Computed values

Within PBE0-D3(BJ), gaseous TaBr5 is found to have a shortest Ta-Br distance (centre to ligand) of 2.418 Å, a longest Ta-Br distance (centre to ligand) of 2.469 Å, an intrinsic atomic orbital charge on the central Ta of 1.09 e and a Bader charge on the central Ta of 2.34 e.